Q: What does r2SCAN+rVV10 give for a surface N atom (bonded to 2 Si, and to Hf of the adsorbate; level with the adsorbate-free surface's top heavy atom) beside reacted Hf(NMe2)4 (split into C6H17HfN3 (on N and Si), H (on N) and C2H6N (on Si)) on bare β-Si3N4(10-10) (coverage 0.76 per nm²) (remark: other products may be lower)?
A: The shortest N–Si bond is 1.70 Å, the longest N–Si bond length is 1.72 Å and the r(N_surf–Hf_ads) is 2.06 Å.